Calculated properties

| compound | symmetry | system | method | result |
|---|---|---|---|---|
| Ta2Si | I4/mcm | - | r2SCAN+SOC | density of states within about 0.2 eV of the Fermi level 0.404 states/eV per atom |
| marcasite FeTe2 | Pnnm | at 1.5 GPa | PBEsol | density of states within about 0.2 eV of the Fermi level 0.122 states/eV per atom; shear modulus (Hill average) 84.26 GPa; Young's modulus (Hill average) 204.3 GPa; Poisson's ratio (Hill average) 0.212; longitudinal speed of sound in a polycrystal 5.190 km/s; transverse speed of sound in a polycrystal 3.137 km/s |
| MnNiP4 | P2/m | - | PBEsol+SOC | density of states within about 0.2 eV of the Fermi level 0.174 states/eV per atom |
| Ta2W5 | I4/mmm | - | HISS | density of states within about 0.2 eV of the Fermi level 0.312 states/eV per atom |